CoVTaB5 (Amm2) | r2SCAN | mass density 8.60 g cm⁻³ | decomposition energy (negative if stable) 39 meV/atom | cohesive energy (E_coh) 6.66 eV per atom | DOS(E_F) 0.31 per eV per atom
PBr3Cl6 (P1) | r²SCAN+D4 | mass density 2.52 g cm⁻³ | decomposition energy (negative if stable) 37 meV/atom
Ni5O12As2 (C2/m) | r2SCAN | mass density 5.27 g cm⁻³ | decomposition energy (negative if stable) 37 meV/atom | cohesive energy (E_coh) 4.47 eV per atom | DOS(E_F) 0.24 per eV per atom
PdMgBr6 (Fdd2) | r²SCAN+rVV10 | mass density 4.59 g cm⁻³ | decomposition energy (negative if stable) -11 meV/atom | cohesive energy (E_coh) 2.72 eV per atom
LaAuIn (P-62m) | r2SCAN | mass density 9.80 g cm⁻³ | decomposition energy (negative if stable) -44 meV/atom | cohesive energy (E_coh) 4.12 eV per atom | DOS(E_F) 0.44 per eV per atom
Zn3RbSb3 (Fmmm) | r²SCAN+rVV10 | mass density 5.19 g cm⁻³ | cohesive energy (E_coh) 2.24 eV per atom | DOS(E_F) 0.205 per eV per atom
Fe2As2O7 (P1) | r2SCAN | mass density 3.75 g cm⁻³ | decomposition energy (negative if stable) 73 meV/atom | cohesive energy (E_coh) 4.57 eV per atom
Fe4KS5 (C2/m) | r2SCAN | mass density 2.90 g cm⁻³ | decomposition energy (negative if stable) 0 meV/atom | cohesive energy (E_coh) 4.19 eV per atom